DFT results

[ωB97X-D3(BJ)] gaseous Co(CO)2(NO)(thf)⁻, doublet, in loosely held pieces, anion of: dicarbonyl(nitrosyl)(tetrahydrofuran)cobalt: net atomic charge of cobalt in the Hirshfeld scheme = -0.11 e, unpaired spin population on cobalt from Hirshfeld analysis = -0.77